Calculated properties

Q: What does DFT-PBEsol give for HfZr$_{2}$MoN$_{4}$ (#47)?
A: The heat of formation is -1.51 eV per atom.

Q: What does mBEEF give for RbNaCdTe$_{2}$ (#119)?
A: The heat of formation is -0.95 eV per atom.

Task: estimate the PET-OMat-S (machine-learned potential) result for Zr2WIn (P4/mmm).
Answer: heat of formation -0.14 eV per atom

Task: estimate the DFT-PBEsol result for MoVN2 (P-6).
Answer: heat of formation -0.97 eV per atom

Task: estimate the DFT-r2SCAN result for Zr$_{2}$SiP$_{3}$ (#115).
Answer: heat of formation -1.00 eV per atom

Q: What does r²SCAN+D3(BJ)-ATM+SOC give for Sr$_{2}$Cu$_{3}$Sn (#166)?
A: The heat of formation is -0.11 eV per atom.

Q: What does DFT-PBEsol give for La$_{2}$OTe$_{2}$ (#72)?
A: The heat of formation is -2.28 eV per atom.

Task: estimate the DFT (LDA) result for MgHg4STe4 (Imm2) (remark: doubtful: it includes the strain energy of another functional's geometry).
Answer: heat of formation -0.32 eV per atom

Task: estimate the DFT (LDA) result for CrRh (#123).
Answer: heat of formation -0.04 eV per atom

Q: What does DFT-HSE06 give for IrAg$_{2}$CuAl$_{4}$ (#156)?
A: The heat of formation is -0.33 eV per atom.

Task: estimate the DFT (LDA) result for CsKNaP (P-3m1) (remark: doubtful: it relaxed to a cell whose proportions differ from the given one's by over 8%).
Answer: heat of formation -0.34 eV per atom

Q: What does DFT-PBEsol give for BaAg$_{3}$Si (#160)?
A: The heat of formation is -0.19 eV per atom.